Computed values

## N replacing O, with added F, close to the interface of the a-SiO2/a-InGaZnO4 heterostructure, model no. 2, 3.5 Å into the a-InGaZnO4 from interface 1
HISS results
remark: one site in one model; includes a wider rearrangement of the stack; not checked against measurements
binding energy (positive if bound) relative to a free F atom (charge +1 before and after): 5.17 eV
binding energy (positive if bound) relative to a free F atom (charge 0 before and after): 3.56 eV
binding energy (positive if bound) relative to a free F atom (charge -1 before and after): 2.19 eV
binding energy (positive if bound) relative to a free F atom (Fermi level at the CBM of amorphous InGaZnO4): 3.79 eV

## an O vacancy with added F near the interface of amorphous Al2O3 on amorphous InGaZnO4, 2.4 Å into the amorphous InGaZnO4 from interface 1
HISS results
remark: one site in one model; not checked against measurements
binding energy (positive if bound) relative to a free F atom (charge +1 before and after): 6.22 eV
binding energy (positive if bound) relative to a free F atom (Fermi level at the CBM of amorphous InGaZnO4): 5.59 eV

## regular Si-Si bond with added F near the interface of nitrided SiO2 on Si(001), 1.2 angstroms inside the silicon from interface 1
r2SCAN results
remark: one site in one model; the defect moves or rebonds away from this site; not checked against measurements
binding energy (positive if bound) relative to a free F atom (charge 0 before and after): 4.11 eV

## a C dangling bond (backed by three Si) with added F near the interface of SiO2 on the polar faces of 4H-SiC, 1.0 Å into the 4H-SiC from interface 2, the C face, (000-1), of 4H-SiC against SiO2
HISS results
remark: one site in one model; the site was built around H, so may be tight; a lower structure may be missing; not checked against measurements
binding energy (positive if bound) relative to a free F atom (charge 0 before and after): 3.75 eV
binding energy (positive if bound) relative to a free F atom (Fermi level at the VBM of 4H-SiC): 3.75 eV
binding energy (positive if bound) relative to a free F atom (Fermi level at mid-gap of 4H-SiC): 3.75 eV
binding energy (positive if bound) relative to a free F atom (Fermi level at the CBM of 4H-SiC): 2.27 eV